Calculated properties

[r2SCAN shifted to the HSE06 gap + spin-orbit coupling] K₃Tl₃PbBr₈ (R3̄m, no. 166): refractive index at 589 nm (E ⊥ c) = 1.98, refractive index n in the crystallographic c direction at λ = 589 nm = 2.01
[r2SCAN+rVV10] C₄H₄KN₃O₅ (P2₁/c, no. 14): hole effective mass at 21° from [101] = 8.8 m₀, hole mass along the b-axis = 13 m₀
[r2SCAN] Ba3Ta2O7 (I4/mmm) (remark: metallic, and in good metals electrons carry most of the heat): bulk modulus divided by modulus of rigidity = 2.08, longitudinal acoustic velocity = 5.45 km s⁻¹, transverse sound velocity = 2.95 km s⁻¹, Debye sound velocity v_D = 3.29 km s⁻¹, θ_D = 397 K, κ_min = 1.0 W/m·K
[r2SCAN] Cs₃PdH₇ (P4/mbm, no. 127): volume per atom = 20 A^3/atom
[r2SCAN] SrMg₅Sn₂ (Immm, no. 71): small-sphere absorption in water over the 400–700 nm range = 10 μm²/μm³, small-sphere absorption in water over the 700–1350 nm range = 3.4 μm²/μm³
[r2SCAN+U] LaYTi2O6 (Pmc21): 3d-projected electron count per Ti site in the occupied bands = 2.1, VBM-referenced center of mass of the occupied Ti 3d partial DOS = -3.53 eV, 2p-projected electron count per O site in the occupied bands = 4.9, VBM-referenced center of mass of the occupied O 2p partial DOS = -4.82 eV
[r2SCAN+rVV10] Al₂BiP (I4̄2d, no. 122): Al–P nearest-neighbor distance = 2.39 Å, Al–Bi nearest-neighbor distance = 2.71 Å
[HSE06] SrCeInCl₆ (P3̄1c, no. 163): magnitude of the largest Ce magnetic moment within atomic spheres = 0.98 μB
[r2SCAN+rVV10] CuIn₃As₂Te₂ (P4̄m2, no. 115): shear elastic modulus = 24.7 GPa, Young's modulus (Y) = 64.6 GPa, Poisson's ratio = 0.31, crystallographic density D_x = 5.82 g/cm3, B = 55.8 GPa, universal elastic anisotropy index = 0.73
[r2SCAN+rVV10] Tl5Nb2S4Br9 (Immm): first-order pressure coefficient of the electronic gap = -81.2 meV/GPa, theoretical derivative of the band gap with respect to ln V = 1.93 eV, theoretical V(∂E_g^dir/∂V) = 1.93 eV, B = 23.8 GPa
[r2SCAN] LiLuSe₂ (R3̄m, no. 166): in-plane (ab) electron effective mass = 0.39 m₀, m_e* along c = 0.57 m₀
[r2SCAN] Sr₃Mg₃Al₈ (Immm, no. 71): 450 nm reflectance = 66 %, 550 nm reflectance = 62 %, 633 nm reflectance = 61 %, 650 nm reflectance = 60 %
[r2SCAN+rVV10] VSeS (R-3m): d ln M/d ln V = 0.53, B = 33.8 GPa
[r2SCAN] Mg2ZrCo (P4mm): free-carrier plasma frequency = 3.64 eV, root-mean-square Fermi velocity = 4.74 ×10⁵ m/s, ρ_0λ product = 19.3 ×10⁻¹⁶ Ω m², lowest Drude plasma frequency = 2.75 eV, largest principal value of ω_p = 4.01 eV, ρλ product along the best axis = 16.1 ×10⁻¹⁶ Ω m²
[r2SCAN] LaAg2Zn2 (I4/mmm): D(E_F) = 0.73 per eV per atom
[r2SCAN] MgCu4P2 (R-3m): compression modulus = 107 GPa
[r2SCAN] HfNi2Zn (Fm-3m): Hf 5d PDOS at E_F (states/eV/Hf atom) = 0.71, Ni 3d PDOS at E_F (states/eV/Ni atom) = 0.54, Zn 3d PDOS at E_F (states/eV/Zn atom) = 0.011
[r2SCAN] La₂PtCu₂ (C2/m, no. 12): small-sphere absorption in water over the 400–700 nm range = 21 μm²/μm³, small-sphere absorption in water over the 700–1350 nm range = 5.5 μm²/μm³
[r2SCAN+U] Co2FeV3(PO4)6 (P1): 3p-projected electron count per P site in the occupied bands = 1.0, VBM-referenced center of mass of the occupied P 3p partial DOS = -6.94 eV, 2p-projected electron count per O site in the occupied bands = 5.0, VBM-referenced center of mass of the occupied O 2p partial DOS = -4.74 eV
[r2SCAN+rVV10] Y₆AgTe₅ (C2/m, no. 12): elastic tensor component C46 = 19.4 GPa
[r2SCAN] Y₃Pd₁₂Bi (P4/mmm, no. 123): 4d-projected electron count per Y site in the occupied bands = 2.0, occupied Y 4d band center relative to the Fermi level = -2.82 eV, 4d-projected electron count per Pd site in the occupied bands = 9.3, occupied Pd 4d band center relative to the Fermi level = -2.67 eV, 6s-projected electron count per Bi site in the occupied bands = 1.7, occupied Bi 6s band center relative to the Fermi level = -11.36 eV
[r2SCAN] La₃Mg₄Ni₄ (Immm, no. 71): Mg–Ni nearest-neighbor distance = 2.63 Å, La–Ni nearest-neighbor distance = 2.84 Å
[r2SCAN] Bi₂Ge₂O₇ (C2/m, no. 12): VB1–VB2 splitting = 1.07 eV
[r2SCAN] Zr4CSe5 (C2/m): 450 nm reflectance = 36 %, 550 nm reflectance = 44 %, 633 nm reflectance = 38 %, 650 nm reflectance = 37 %